First-principles data

crystal & system & method & remark & A$_{iso}$(121Sb) of the atom with the highest spin population, q = -1 [MHz] \\
\hline
Sb replacing the dangling-bond Ge (backed by two Ge and one O) near HfO$_2$ on Ge(001) & interface 2 (lower Ge(001) face in contact with HfO$_2$), 0.3 Å into the Ge & DFT-HSE06 & one site in one model; this method missed its lab check & -231.6 \\